Calculated properties

Calculations on the Hᵢ⁰ defect in WMoS₂Te₂ (P6̄m2) (24-atom supercell, referenced to the pure elements) with GGA-PBE (remark: doubtful: it includes the strain energy of another functional's geometry) yield a defect formation energy of 0.18 eV.